LaSeO3F (0 1 0) (P21/m) (14.7 Å film) was studied in HSE (remark: doubtful: the cells may differ in a second way, such as a distortion that only some of them made, so their differences needn't come from the stated change), where its computed smallest direct gap equals 5.635 eV. Within r²SCAN, a Vac_{W}^{×} center in V-W compound VW (Pm-3m) (32-atom cell) is found to have a density of states within about 0.4 eV of the Fermi level of 0.892 states/eV per atom.